Computed values

HSE predicts that interstitial aluminum in alpha-alumina (in its lowest form at each charge) (remark: not checked against measurements) has a ΔE_form at ε_vol = -1.5% (hydrostatic), q = +1, E_F at VBM of 523 meV, a ΔE_form at ε_vol = +1.5% (hydrostatic), q = +1, E_F at VBM of -513 meV, a formation energy at -2% (001) biaxial strain relative to the unstrained crystal, charge state +1, Fermi level at the valence band maximum of 969 meV, a formation energy at +2% (001) biaxial strain relative to the unstrained crystal, charge state +1, Fermi level at the valence band maximum of -720 meV, a ΔE^f (q = +1, E_F = E_v, σ ∥ [100], ε = -1%) of 161 meV and a ΔE^f (q = +1, E_F = E_v, σ ∥ [100], ε = +1%) of -140 meV.

HSE predicts that an oxygen monovacancy in quartz (silica) in P3_221, No. 154 (in its lowest form at each charge) (remark: not checked against measurements) has a change in defect formation energy at -1.5% volumetric strain under hydrostatic deformation, charge state 0 of -34 meV, a change in defect formation energy at +1.5% volumetric strain under hydrostatic deformation, charge state 0 of 36 meV, a ΔE_form (-2% biaxial strain, (001) plane, q = 0) of -74 meV, a ΔE_form (+2% biaxial strain, (001) plane, q = 0) of 87 meV, an E_form(ε = -1%) − E_form(ε = 0), uniaxial σ ∥ [100], q = 0, lowest-energy orientation of -47 meV and an E_form(ε = +1%) − E_form(ε = 0), uniaxial σ ∥ [100], q = 0, lowest-energy orientation of 2 meV.

GGA-PBEsol gives molybdenum on a lattice site in hexagonal close-packed titanium (remark: this method missed its lab check) a ΔE^f (hydrostatic, ΔV/V_0 = -1.5%) of -22 meV, a ΔE^f (hydrostatic, ΔV/V_0 = +1.5%) of 23 meV, a change in defect formation energy at -2% biaxial strain in the (001) plane of -48 meV, a change in defect formation energy at +2% biaxial strain in the (001) plane of -19 meV, a strain-induced shift in formation energy for the lowest-energy defect orientation, uniaxial stress along [100], -1% strain of -43 meV and a strain-induced shift in formation energy for the lowest-energy defect orientation, uniaxial stress along [100], +1% strain of -71 meV.

HSE predicts that Zn on Al's site next to a vacancy of N in wurtzite AlN in P63mc (in its lowest form at each charge) (remark: not checked against measurements) has a change in defect formation energy at -1.5% volumetric strain under hydrostatic deformation, charge state 0 of 15 meV, a change in defect formation energy at +1.5% volumetric strain under hydrostatic deformation, charge state 0 of -26 meV, a ΔE_form (-2% biaxial strain, (001) plane, q = 0) of -32 meV, a ΔE_form (+2% biaxial strain, (001) plane, q = 0) of -62 meV, an E_form(ε = -1%) − E_form(ε = 0), uniaxial σ ∥ [100], q = 0, lowest-energy orientation of -4 meV and an E_form(ε = +1%) − E_form(ε = 0), uniaxial σ ∥ [100], q = 0, lowest-energy orientation of -14 meV.